According to r2SCAN+rVV10, La5In3 (I4/mcm) has a density ρ of 6.65 g/cc, an energy relative to competing phases of -8 meV per atom, a cohesion energy of 4.18 eV atom⁻¹ and a N(EF) of 0.79 per eV per atom.
According to DFT-r2SCAN, the (311) surface of InGa7As8 (F-43m) has a γ_surf of 0.8 J/m^2.
At the r2SCAN+rVV10 level, patronite VS4 (C2/c) shows a density ρ of 2.83 g/cc, an energy relative to competing phases of -28 meV per atom and a cohesion energy of 4.11 eV atom⁻¹. Experimentally, VS4 (C2/c) has a density of 2.81 g/cm³ (patronite, measured specific gravity).
According to DFT-r2SCAN, the (110) surface of In2SiSe (I-42d) has an ionization potential (IP) of 5.1 eV.
According to r2SCAN+rVV10, ScInS3 (P-1) has a B0 of 38 GPa.
According to the study of adsorption in BEEF-vdW (on RPBE's structures), the (1 0 0) ZrSb surface (P2_13) has a BEEF-vdW ensemble uncertainty in the O adsorption energy of 0.26 eV.
At the DFT-r2SCAN level, Ba7PbRu16O48 (P-31m) shows a maximum magnetic moment on an individual atom of 1.37 μB and a magnetization of 0.00 T.
According to DFT-r2SCAN, the (0 2 1) Pd4B surface (C2/c) has a vacuum work function of 4.7 eV.
According to DFT-r2SCAN, Ga11Si36C36BiN12 (Cm) has a density ρ of 4.20 g/cc, an energy relative to competing phases of 107 meV per atom and a cohesion energy of 5.89 eV atom⁻¹.
According to r2SCAN+rVV10, Li2HgSiO4 (Pmn21) has a volume per atom of 11 Å³ per atom.
According to DFT (LDA), NiAuSn2 (P-3m1) has a volume per atom of 19 Å³ per atom.
According to DFT-r2SCAN, the (0 0 1) SrRu2Ge2 surface (I4/mmm) has a γ_surf of 1.0 J/m^2.
According to DFT-r2SCAN, the (0001) AlB2-type ZrB2 surface (P6/mmm) (remark: on the Zr side of (0001), nearest to Zr) has a r2SCAN H2(g) dissociative chemisorption barrier of 0.164 eV and an energy of the H2 dissociation transition state with the r2SCAN functional of 0.16 eV.
At the RPBE level, the (11-20) Ti2Ge surface (P6_3/mmc) (slab: large) shows an E_ads(O) from RPBE of -2.745 eV.
According to DFT-r2SCAN, TiTa2Nb2 (C2/m) has a total magnetic moment per atom of 0.0 μB/atom.
At the DFT-r2SCAN level, Ba3IrN3 (P6_3/m) shows an E_f of -0.6 eV atom⁻¹.